DFT results

r2SCANh predicts that BaV4O9 (P2/c) has a calculated energy gap of 1.9 eV. full matrix elements in PBEsol, on HSE06's bands predicts that Cd2SeS (P3m1) has a mobility of electrons from a full-matrix-element calculation of 600 cm2/V·s and a hole mobility calculated with full matrix elements of 51 cm2/V·s. r2SCAN+rVV10 predicts that the (112) facet of BeZnTe2 (P-4m2) has an ionisation energy of 5.5 eV. the Bethe-Salpeter equation (on r2SCAN's bands) gives WBi6O12 (R-3) a lowest singlet exciton binding energy from the Bethe–Salpeter equation of 0.316 eV, a splitting between the lowest singlet and the first non-dark singlet of 0.000 meV and an energy separation from S_1 to the first bright excitonic state of 0.000 meV. DFT (r2SCAN) predicts that AlZr6O (R-3) has a r2SCAN resistivity of a square wire of width 8 nm at 300 K, including any spin-orbit correction of 87.3 micro-ohm cm, a r2SCAN Drude scattering time τ of electrons at 300 K, including any SOC correction of 7.1 fs, a ρ_ph(77 K) from Ziman's formula (r2SCAN, with any SOC correction) of 16.91 micro-ohm cm, a plasma frequency ω_p (r²SCAN, with any spin-orbit correction) of 2.55 eV, a phonon-limited TCR at 300 K (r2SCAN, including any SOC correction) of 0.362 % per K and a maximum-to-minimum directional resistivity ratio from r2SCAN with any spin-orbit coupling correction of 1.79. DFT (r2SCAN) gives the (151) surface of TiGaGe (Cmcm) a surface energy γ of 1.3 J m-2. DFT (r2SCAN) gives BeSr2Si2O7 (P-421m) a calculated smallest direct gap of 5.90 eV. DFT (r2SCAN) predicts that TaZrC2 (P4/mmm) has a calculated energy gap of 0.0 eV. BSE on r2SCAN predicts that Zn3CdS4 (I-42m) has a S K-edge linear dichroism of 0.02 Mb and an energy of the first S K-edge peak below the conduction band minimum (BSE) of -1.1 eV. r2SCAN+DMFT at 600 K with a fixed double counting predicts that CoZrSi (Pnma) has a sensitivity of the electrical resistivity to a factor-of-ten decrease in the assumed scattering rate of 84 %. DFT (r2SCAN) predicts that WC-type VN (P-6m2) has an E_form of -1.4 eV per atom. Experiment gives VN (Fm-3m) a formation enthalpy of -217 kJ/mol, or -1.12 eV/atom (298 K). r2SCAN, on the structure from HSEsol, of the electrons alone, at long wavelengths predicts that SnHgK2Te4 (I-42m) has a refractive index n (r2SCAN) of 2.807 and a r2SCAN birefringence of 0.594.